Simulation summary

| Crystal | Symmetry | Method | Calculated E_gap [eV] |
|---|---|---|---|
| cubic NaPb4B3N6 | Im-3m | HSE | 0.00 |